{"formula": "freestanding Hf₀.₅Zr₀.₅O₂ membrane with (111) faces and 5 cation layers, derived from the polar oIII polymorph (Pca2_1)", "case": "polar direction c, Hf/Zr/Hf/Zr plane sequence, per 45 Å² cell the positive face gains 2 F⁻ and the negative face has as many O replaced with F", "xc": "PBEsol on r2SCAN+rVV10 geometries", "remark": "not checked against measurements; includes the effect of the field from its faces' net charge", "excess energy per surface area (mean of both faces, relative to the crystal and free HF and H2O at 0 K) [J/m²]": 0.398, "energy relative to the bulk monoclinic (P21/c) phase and free HF and H2O at 0 K [meV per cation]": 167.9, "energy change from the bare film (per pair of charges put on the faces, taking up HF and giving off H2O, negative if favorable) [eV]": -2.698}